Calculated properties

Q: What does r2SCAN give for NiPTe (Pmn21)?
A: The ε_2 at 0.5 eV excluding the intraband (Drude) term is 42, the ε_2 at 0.75 eV excluding the intraband (Drude) term is 27, the ε_2 at 1 eV excluding the intraband (Drude) term is 27, the ε_2 at 1.25 eV excluding the intraband (Drude) term is 22, the ε_2 at 1.5 eV excluding the intraband (Drude) term is 24 and the ε_2 at 2 eV excluding the intraband (Drude) term is 25.